First-principles data

LiLu2NbO6 (space group R3)
functional: r2SCAN
V/N: 12.6 A^3/atom

CoMo3N4 (space group P-3m1)
functional: PBE
V/N: 9.8 A^3/atom

Mn3Ir4 (space group I4/mmm)
functional: r2SCAN
V/N: 13.7 A^3/atom

RbLiMnO2 (space group Amm2)
functional: PBEsol
V/N: 14.6 A^3/atom